YAgSe2 in P3m1 by DFT (PBEsol) => density ρ 5.834 g/cc, mean nearest-neighbor separation 2.642 Å, lattice parameter a 4.168 Å, unit-cell parameter c 6.710 Å, mean distance between the Se site and its first-shell neighbors 2.761 Å [experiment: YAgSe2 (orthorhombic, AgErSe2 type, P212121): density 5.79 g/cm³ (X-ray density)]